Computed values

Cu$_{2}$HgSiTe$_{3}$S in Cm, monoclinic / r2SCAN+rVV10 / m* of holes at 5° from the normal to (100) 0.14 m₀ / effective mass of holes in the b direction 0.85 m₀ / hole effective mass at 5° from the c axis 1.6 m₀